Calculated properties

Calculations on HfTi₂O₆ in C2 with r²SCAN yield a static ε_r of 38. With GGA-PBEsol, we obtain for MgCu₂SiSeTe₃ in Cm (+2.25% biaxial strain parallel to (001)) (remark: without LO-TO splitting) a top zone-centre optical mode of 359 cm⁻¹. With r²SCAN, we obtain for NbRh in Pm-3m (remark: without LO-TO splitting) a top zone-centre optical mode of 45 cm⁻¹. Calculations on Os₃As₂ in P3̄m1 with GGA-PBEsol (remark: without LO-TO splitting) yield a top zone-centre optical mode of 274 cm⁻¹.